compound; system; theory; remark; activation energy for reaction out of the adsorbed state from the Arrhenius equation at 250 °C [eV]; log10 A (s⁻¹), reaction from the adsorbed state, 250 °C; lg(k/s⁻¹) for the reaction starting from the adsorbed state, 250 °C; base-10 logarithm of the reverse rate coefficient in s⁻¹ at 250 °C; log10 of the reaction probability at 250 °C
a-SiO₂ slab with 4.1 surface OH per nm²; reaction O-H* + PH3 → O-PH2* + H2, 10 Pa gas pressure, 1.45 nm² cell; transition-state theory on r2SCAN+rVV10; "this method missed its lab check on sticking probabilities; one patch of a glass that a learned potential made; the slab has a lower form"; 2.84; 11.0; -16.3; -12.5; -27.6